{"formula": "F-adsorbed Si(111) (θ = 2.6 F/nm², clean starting surface: 2×2 with adatoms and rest atoms)", "case": "reaction F(g) → F(surface), 1.53 nm² slab cell", "xc": "r²SCAN+rVV10", "remark": "this method missed its lab check on metals; a rebuilt layer, which a real surface needn't reach", "ΔEr averaged over coverage from 0 to this value [eV]": -5.80}